Simulation summary

[r2SCAN meta-GGA] extra oxygen atom in an interstitial position near the SiO₂/SiC(11-20) boundary (4H polytype), 0.0 Å into the amorphous SiO2 from interface 1, bonded to 3 Si at charge +2, bonded to 2 Si at charge -2 (remark: one site in one model; a metastable level in HSE06; includes a wider rearrangement of the stack; the defect moves or rebonds away from this site; its depth differs with its charge; the same calculation in HSE06 missed its lab check): (+2/+1) charge transition level above the VBM of 4H-SiC = 0.91 eV, (+1/0) charge transition level above the VBM of 4H-SiC = 0.49 eV